DFT results

Formula	Space group	Case	Theory	Smallest-magnitude principal value of the ¹⁷O hyperfine tensor [MHz]	Intermediate-magnitude principal value of the ¹⁷O hyperfine tensor [MHz]	Principal component of A(¹⁷O) with the largest absolute value [MHz]	Core-polarization contribution to the ¹⁷O isotropic hyperfine coupling constant [MHz]
α-Al2O3	R-3c	In on Al's site, charge +1, spin 1/2, about C1 symmetry, nucleus: O with 4 Al at 1.89 to 2.10 Å, 2.39 Å from the atom with the most spin	HSE06	19.3	19.5	-154	48.8